amorphous gallium zinc oxide with an atomic Ga:Zn ratio of 2:1, O atom (bonded to 1 Ga and 3 Zn at 1.81 to 2.46 Å), defect-free, melt-quenched sample 7 | r2SCAN with semicore states (remark: such values missed their lab check; a learned potential made the glass) | ¹⁷O quadrupole coupling constant (C_Q): 3.76 MHz
amorphous gallium zinc oxide with an atomic Ga:Zn ratio of 1:5, O atom (bonded to 1 Ga and 2 Zn at 1.84 to 1.93 Å), defect-free, melt-quenched sample 4 | r2SCAN with semicore states (remark: such values missed their lab check; a learned potential made the glass; the sign means little, as η is near 1) | ¹⁷O quadrupole coupling constant (C_Q): 2.45 MHz
amorphous In-Ga-Zn oxide (In:Ga:Zn = 5:1:6), O atom (bonded to 2 In and 1 Zn at 1.91 to 2.16 Å), defect-free, quenched sample 7 | LAK on r2SCAN geometries (remark: such values missed their lab check; a learned potential made the glass) | ¹⁷O quadrupole coupling constant (C_Q): 3.71 MHz
amorphous gallium zinc oxide with an atomic Ga:Zn ratio of 1:1, O atom (neighbours Ga at 1.83 Å (which has 4 O), Ga at 1.90 Å (4 O), Zn at 1.98 Å (4 O); 3.75 Å from the defect) at an O vacancy (charge 0; the missing O was bonded to 2 Ga and 2 Zn; nearest metals Ga at 1.2 Å, Ga at 1.6 Å, Zn at 2.4 Å, Zn at 2.4 Å and Zn at 3.4 Å) | LAK on r2SCAN geometries (remark: such values missed their lab check; a learned potential made the glass) | ¹⁷O quadrupole coupling constant (C_Q): 5.00 MHz | EFG asymmetry parameter η: 0.06
amorphous In-Ga-Zn-O (In:Ga:Zn = 2:1:2), O atom (neighbours Ga at 1.82 Å (which has 4 O), Zn at 2.01 Å (4 O), In at 2.28 Å (5 O), In at 2.46 Å (6 O); 3.28 Å from the defect) at an O vacancy (charge +2; the missing O was bonded to 3 In; nearest metals In at 2.3 Å, In at 2.4 Å, In at 2.5 Å, Zn at 3.2 Å and In at 3.4 Å) | r²SCAN (remark: such values missed their lab check; a learned potential made the glass; includes a lasting rearrangement of the glass) | ¹⁷O quadrupole coupling constant (C_Q): 3.00 MHz | EFG asymmetry parameter η: 0.64
amorphous In-Ga-Zn oxide (In:Ga:Zn = 3:2:1), O atom (bonded to 3 In and 1 Zn; 3.01 Å from the defect) at interstitial H (charge +1; as a hydroxyl; nearest metals Ga at 2.4 Å, Zn at 2.4 Å, Zn at 2.6 Å, In at 2.6 Å and In at 2.7 Å) | LAK on r2SCAN geometries (remark: such values missed their lab check; a learned potential made the glass) | ¹⁷O quadrupole coupling constant (C_Q): -1.83 MHz
amorphous In-Ga-Zn-O (In:Ga:Zn = 3:1:1), O atom (of a hydroxyl; neighbours Zn at 2.02 Å (which has 4 O), In at 2.19 Å (6 O), In at 2.35 Å (6 O); H at 0.990 Å; 0.99 Å from the defect) at interstitial H (charge +1; as a hydroxyl; nearest metals Zn at 2.3 Å, In at 2.6 Å, In at 2.6 Å, In at 2.6 Å and In at 3.0 Å) | LAK on r2SCAN geometries (remark: such values missed their lab check; a learned potential made the glass; the structure isn't a minimum in HSE06; includes a lasting rearrangement of the glass; the sign means little, as η is near 1) | ¹⁷O quadrupole coupling constant (C_Q): -4.92 MHz | EFG asymmetry parameter η: 0.93
amorphous gallium zinc oxide with an atomic Ga:Zn ratio of 1:2, O atom (bonded to 1 Ga and 3 Zn; 3.08 Å from the defect) at an O vacancy holding one H (charge +1; as H on metal; the missing O was bonded to 4 Zn; nearest metals Zn at 1.7 Å, Zn at 2.0 Å, Zn at 2.2 Å, Zn at 2.7 Å and Zn at 3.2 Å) | r²SCAN (remark: such values missed their lab check; a learned potential made the glass) | ¹⁷O quadrupole coupling constant (C_Q): 1.84 MHz | EFG asymmetry parameter η: 0.42
amorphous In-Ga-Zn-O (In:Ga:Zn = 1:4:1), O atom (bonded to 1 In, 1 Ga and 1 Zn; 3.41 Å from the defect) at an O vacancy holding one H (charge +1; as H on metal; the missing O was bonded to 1 In, 1 Ga and 1 Zn; nearest metals Ga at 2.1 Å, Zn at 2.1 Å, In at 2.7 Å, Ga at 2.7 Å and Zn at 3.1 Å) | r²SCAN (remark: such values missed their lab check; a learned potential made the glass) | ¹⁷O quadrupole coupling constant (C_Q): 4.45 MHz | EFG asymmetry parameter η: 0.51
amorphous Ga-Zn oxide (Ga:Zn = 5:1), O atom (bonded to 1 Ga and 2 Zn; 3.73 Å from the defect) at an O vacancy with one H 2.0 Å away (charge -1; as H on metal; the missing O was bonded to 3 Ga; the metals nearest to the vacant site are Ga at 1.2 Å, Ga at 1.5 Å, Ga at 2.9 Å, Ga at 3.3 Å and Ga at 3.5 Å) | LAK on r2SCAN geometries (remark: such values missed their lab check; a learned potential made the glass; metals trap two of the electrons; includes a lasting rearrangement of the glass) | ¹⁷O quadrupole coupling constant (C_Q): 3.94 MHz
amorphous In-Ga-Zn oxide (In:Ga:Zn = 1:3:6), O atom (bonded to 4 Zn; 2.60 Å from the defect) at an O vacancy holding one H (charge -1; as H on metal; the missing O was bonded to 1 Ga and 3 Zn; nearest metals Zn at 1.5 Å, Ga at 1.7 Å, Zn at 2.0 Å, Zn at 2.3 Å and Ga at 3.5 Å) | HSE06 on r2SCAN geometries (remark: such values missed their lab check; a learned potential made the glass; metals trap two of the electrons, and in HSE06 such forms are almost never as stable as charge +1) | ¹⁷O quadrupole coupling constant (C_Q): -2.23 MHz
amorphous indium zinc oxide with an atomic In:Zn ratio of 1:3, O atom (bonded to 1 In and 3 Zn; 2.87 Å from the defect) at interstitial H (charge -1; as H on metal; nearest metals Zn at 1.6 Å, Zn at 1.9 Å, In at 2.2 Å, Zn at 3.0 Å and Zn at 3.1 Å) | LAK on r2SCAN geometries (remark: such values missed their lab check; a learned potential made the glass; usually not the lowest form at this charge) | ¹⁷O quadrupole coupling constant (C_Q): 0.99 MHz
amorphous In-Ga-Zn-O (In:Ga:Zn = 10:1:1), O atom (bonded to 2 In and 1 Ga; 2.85 Å from the defect) at interstitial H (charge -1; as a hydroxyl; nearest metals In at 2.7 Å, In at 2.8 Å, In at 2.8 Å, In at 3.0 Å and In at 3.0 Å) | HSE06 on r2SCAN geometries (remark: such values missed their lab check; a learned potential made the glass; metals trap two of the electrons, and in HSE06 such forms are almost never as stable as charge +1; includes a lasting rearrangement of the glass) | ¹⁷O quadrupole coupling constant (C_Q): 5.32 MHz
amorphous indium gallium oxide with an atomic In:Ga ratio of 1:5, O atom (bonded to 1 In and 2 Ga; 2.92 Å from the defect) at an O vacancy holding one H (charge +1; as H on metal; the missing O was bonded to 3 Ga; nearest metals Ga at 1.9 Å, Ga at 2.1 Å, Ga at 2.4 Å, Ga at 3.4 Å and Ga at 3.6 Å) | HSE06 on r2SCAN geometries (remark: such values missed their lab check; a learned potential made the glass; includes a lasting rearrangement of the glass) | ¹⁷O quadrupole coupling constant (C_Q): 6.03 MHz
amorphous In-Ga-Zn-O (In:Ga:Zn = 1:3:2), O atom (bonded to 1 Ga and 2 Zn; to 1 Ga and 3 Zn without the defect; 3.08 Å from the defect) at an O vacancy with one H 3.6 Å away (charge -1; as H on metal; the missing O was bonded to 1 Ga and 3 Zn; the metals nearest to the vacant site are Zn at 1.2 Å, Ga at 1.6 Å, Zn at 2.4 Å, Ga at 3.0 Å and Ga at 3.5 Å) | r²SCAN (remark: such values missed their lab check; a learned potential made the glass; metals trap two of the electrons, and in HSE06 such forms are almost never as stable as charge +1) | ¹⁷O quadrupole coupling constant (C_Q): 6.10 MHz | EFG asymmetry parameter η: 0.14
amorphous indium zinc oxide with an atomic In:Zn ratio of 1:2, O atom (bonded to 2 In and 2 Zn; 3.08 Å from the defect) at interstitial H (charge +1; as a hydroxyl; nearest metals Zn at 2.3 Å, Zn at 2.5 Å, Zn at 2.5 Å, In at 2.6 Å and Zn at 2.7 Å) | HSE06 on r2SCAN geometries (remark: such values missed their lab check; a learned potential made the glass; the sign means little, as η is near 1) | ¹⁷O quadrupole coupling constant (C_Q): 1.96 MHz
a-InGaZnO₄ (cooling rate 3 K/ps), O atom (bonded to 2 Ga and 1 Zn; 3.91 Å from the defect) at interstitial H (charge -1; as a hydroxyl; nearest metals Zn at 2.5 Å, In at 2.5 Å, Zn at 2.5 Å, In at 2.6 Å and Zn at 2.6 Å) | LAK on r2SCAN geometries (remark: such values missed their lab check; a learned potential made the glass; it may ionize in a larger cell; metals trap two of the electrons, and in HSE06 such forms are almost never as stable as charge +1; includes a lasting rearrangement of the glass; the sign means little, as η is near 1) | ¹⁷O quadrupole coupling constant (C_Q): 4.48 MHz
amorphous indium gallium oxide with an atomic In:Ga ratio of 3:1, O atom (bonded to 2 In and 1 Ga; 2.96 Å from the defect) at interstitial H (charge -1; as H on metal; nearest metals Ga at 1.7 Å, In at 2.3 Å, Ga at 2.9 Å, Ga at 3.2 Å and In at 3.3 Å) | LAK on r2SCAN geometries (remark: such values missed their lab check; a learned potential made the glass; usually not the lowest form at this charge) | ¹⁷O quadrupole coupling constant (C_Q): 4.64 MHz
amorphous In-Ga-Zn oxide (In:Ga:Zn = 4:2:3), O atom (bonded to 1 In, 2 Ga and 1 Zn; 3.00 Å from the defect) at an O vacancy holding one H (charge -1; as H on metal; the missing O was bonded to 2 In and 1 Ga; nearest metals In at 1.8 Å, In at 1.8 Å, Ga at 2.1 Å, In at 3.1 Å and Ga at 3.2 Å) | r²SCAN (remark: such values missed their lab check; a learned potential made the glass; it may ionize in a larger cell; metals trap two of the electrons, and in HSE06 such forms are almost never as stable as charge +1) | ¹⁷O quadrupole coupling constant (C_Q): -3.57 MHz | EFG asymmetry parameter η: 0.78
amorphous indium gallium oxide with an atomic In:Ga ratio of 1:2, O atom (bonded to 1 In and 2 Ga; 3.71 Å from the defect) at an O vacancy holding one H (charge -1; as H on metal; the missing O was bonded to 1 In and 3 Ga; nearest metals Ga at 1.7 Å, Ga at 1.9 Å, Ga at 2.2 Å, In at 2.5 Å and Ga at 3.4 Å) | LAK on r2SCAN geometries (remark: such values missed their lab check; a learned potential made the glass; it may ionize in a larger cell; metals trap two of the electrons, and in HSE06 such forms are almost never as stable as charge +1) | ¹⁷O quadrupole coupling constant (C_Q): 5.02 MHz
amorphous In-Zn oxide (In:Zn = 5:1), O atom (bonded to 3 In and 1 Zn; 2.88 Å from the defect) at interstitial H (charge -1; as H on metal; nearest metals Zn at 1.7 Å, In at 2.0 Å, Zn at 2.5 Å, Zn at 3.2 Å and In at 3.3 Å) | HSE06 on r2SCAN geometries (remark: such values missed their lab check; a learned potential made the glass; usually not the lowest form at this charge) | ¹⁷O quadrupole coupling constant (C_Q): 2.36 MHz
amorphous In-Ga-Zn-O (In:Ga:Zn = 2:3:1), O atom (bonded to 1 In, 1 Ga and 1 Zn; 3.76 Å from the defect) at an O vacancy holding one H (charge +1; as H on metal; the missing O was bonded to 1 In, 2 Ga and 1 Zn; nearest metals Ga at 2.0 Å, Zn at 2.1 Å, In at 2.3 Å, Ga at 2.4 Å and Ga at 3.4 Å) | HSE06 on r2SCAN geometries (remark: such values missed their lab check; a learned potential made the glass; includes a lasting rearrangement of the glass) | ¹⁷O quadrupole coupling constant (C_Q): 4.93 MHz
amorphous Ga2O3, O atom (bonded to 3 Ga; 3.85 Å from the defect) at an O vacancy holding one H (charge -1; as H on metal; the missing O was bonded to 3 Ga; nearest metals Ga at 1.7 Å, Ga at 1.7 Å, Ga at 2.0 Å, Ga at 3.3 Å and Ga at 3.3 Å) | r²SCAN (remark: such values missed their lab check; a learned potential made the glass; metals trap two of the electrons) | ¹⁷O quadrupole coupling constant (C_Q): 5.33 MHz | EFG asymmetry parameter η: 0.45
am-In₂O₃, O atom (bonded to 3 In; to 4 In without the defect; 3.78 Å from the defect) at interstitial H (charge -1; as H on metal; nearest metals In at 1.9 Å, In at 2.1 Å, In at 2.9 Å, In at 3.3 Å and In at 3.4 Å) | r²SCAN (remark: such values missed their lab check; a learned potential made the glass; usually not the lowest form at this charge) | ¹⁷O quadrupole coupling constant (C_Q): -3.46 MHz | EFG asymmetry parameter η: 0.78
amorphous In-Ga-Zn-O (In:Ga:Zn = 2:1:1), O atom (neighbours Ga at 1.84 Å (which has 4 O), Ga at 1.90 Å (4 O), In at 2.14 Å (5 O); 2.1 Å from the defect) at an O vacancy (charge +2; the missing O was bonded to 1 In, 2 Ga and 1 Zn; nearest metals In at 1.9 Å, Ga at 2.2 Å, Zn at 2.2 Å, Ga at 2.3 Å and Zn at 2.9 Å) | HSE06 on r2SCAN geometries (remark: such values missed their lab check; a learned potential made the glass) | ¹⁷O quadrupole coupling constant (C_Q): 3.99 MHz | EFG asymmetry parameter η: 0.45
amorphous In-Ga oxide (In:Ga = 1:1), O atom (bonded to 2 In and 1 Ga; 3.07 Å from the defect) at interstitial H (charge +1; as a hydroxyl; nearest metals Ga at 2.4 Å, In at 2.6 Å, In at 2.6 Å, In at 2.7 Å and In at 2.9 Å) | LAK on r2SCAN geometries (remark: such values missed their lab check; a learned potential made the glass) | ¹⁷O quadrupole coupling constant (C_Q): 5.35 MHz
amorphous In-Ga-Zn oxide (In:Ga:Zn = 1:2:1), O atom (bonded to 3 Ga; 2.48 Å from the defect) at an O vacancy holding one H (charge -1; as H on metal; the missing O was bonded to 1 In, 1 Ga and 1 Zn; nearest metals Ga at 1.8 Å, Zn at 2.1 Å, In at 2.6 Å, Zn at 3.0 Å and Ga at 3.2 Å) | LAK on r2SCAN geometries (remark: such values missed their lab check; a learned potential made the glass; it may ionize in a larger cell; metals trap two of the electrons, and in HSE06 such forms are almost never as stable as charge +1) | ¹⁷O quadrupole coupling constant (C_Q): 5.46 MHz
amorphous In-Ga-Zn-O (In:Ga:Zn = 3:1:2), O atom (bonded to 3 In and 1 Zn; 2.79 Å from the defect) at an O vacancy (charge 0; the missing O was bonded to 4 In; nearest metals In at 2.0 Å, In at 2.1 Å, In at 2.2 Å, In at 2.6 Å and Ga at 3.5 Å) | r²SCAN (remark: such values missed their lab check; a learned potential made the glass; includes a lasting rearrangement of the glass) | ¹⁷O quadrupole coupling constant (C_Q): 3.11 MHz | EFG asymmetry parameter η: 0.88
amorphous In-Ga-Zn-O (In:Ga:Zn = 4:1:1), O atom (bonded to 4 In; 2.59 Å from the defect) at an O vacancy (charge +2; the missing O was bonded to 3 In and 2 Zn; nearest metals In at 2.3 Å, Zn at 2.5 Å, In at 2.5 Å, Zn at 2.5 Å and In at 2.6 Å) | LAK on r2SCAN geometries (remark: such values missed their lab check; a learned potential made the glass; includes a lasting rearrangement of the glass) | ¹⁷O quadrupole coupling constant (C_Q): 3.58 MHz
amorphous In-Zn oxide (In:Zn = 2:1), O atom (bonded to 2 In and 1 Zn at 1.97 to 2.04 Å), defect-free, quenched sample 3 | r2SCAN with semicore states (remark: such values missed their lab check; a learned potential made the glass) | ¹⁷O quadrupole coupling constant (C_Q): -2.57 MHz
amorphous indium gallium oxide with an atomic In:Ga ratio of 2:1, O atom (bonded to 1 In and 2 Ga at 1.89 to 2.12 Å), defect-free, melt-quenched sample 6 | r2SCAN with semicore states (remark: such values missed their lab check; a learned potential made the glass) | ¹⁷O quadrupole coupling constant (C_Q): 4.73 MHz
amorphous In-Ga-Zn-O (In:Ga:Zn = 2:1:3), O atom (bonded to 1 Ga and 2 Zn; 3.70 Å from the defect) at an O vacancy holding one H (charge -1; as H on metal; the missing O was bonded to 1 In, 1 Ga and 1 Zn; nearest metals Zn at 1.7 Å, Ga at 1.7 Å, In at 2.3 Å, In at 2.8 Å and Zn at 3.2 Å) | HSE06 on r2SCAN geometries (remark: such values missed their lab check; a learned potential made the glass; it may ionize in a larger cell; metals trap two of the electrons, and in HSE06 such forms are almost never as stable as charge +1) | ¹⁷O quadrupole coupling constant (C_Q): 5.20 MHz